Computed values

ωB97X-D3(BJ) predicts that the gas-phase oxidative addition Ru(CH3)Cp(CO) + CH4 → RuH(CH3)2Cp(CO) (remark: a species has a lower, rearranged form; the path may end in a higher isomer of the product) has a net atomic charge of Ru in the product from Hirshfeld population analysis of 0.37 e.